{"formula": "triclinic Bi7 Ga1 O44 Ti16", "sg": "P1", "xc": "r²SCANh", "calculated band gap with SOC [eV]": 3.45, "density [g/cm^3]": 6.06, "E_compound − E_competing phases [meV per atom]": 28}
{"formula": "triclinic Ba8 F40 Ga1 Rh7", "sg": "P-1", "xc": "HSE06 hybrid DFT", "calculated band gap with SOC [eV]": 2.61}
{"formula": "triclinic Co3 Ge1 Ni8 O32 P8", "sg": "P1", "xc": "r²SCAN+U", "calculated band gap with SOC [eV]": 2.84}
{"formula": "monoclinic Cu24 P7 S16 Se16 Ta1", "sg": "Cm", "xc": "r²SCANh", "calculated band gap with SOC [eV]": 1.60, "density [g/cm^3]": 5.07, "E_compound − E_competing phases [meV per atom]": 37}
{"formula": "monoclinic C1 Ge11 N16", "sg": "Pm", "xc": "r²SCANh", "calculated band gap with SOC [eV]": 3.14, "density [g/cm^3]": 5.28, "E_compound − E_competing phases [meV per atom]": 126}
{"formula": "trigonal B4 C16 Hg1 Mg1 N16", "sg": "P-3m1", "xc": "HSE06+D3", "calculated band gap with SOC [eV]": 6.30, "density [g/cm^3]": 1.87, "E_compound − E_competing phases [meV per atom]": 638}
{"formula": "triclinic Al8 As1 Mg8 N7 O8", "sg": "P1", "xc": "HSE06 hybrid DFT", "calculated band gap with SOC [eV]": 3.34, "density [g/cm^3]": 3.16, "E_compound − E_competing phases [meV per atom]": 152}
{"formula": "monoclinic Bi1 Cs12 Hg12 Sb11 Se36", "sg": "Cm", "xc": "HSEsol", "calculated band gap with SOC [eV]": 1.32, "density [g/cm^3]": 6.07, "E_compound − E_competing phases [meV per atom]": 32}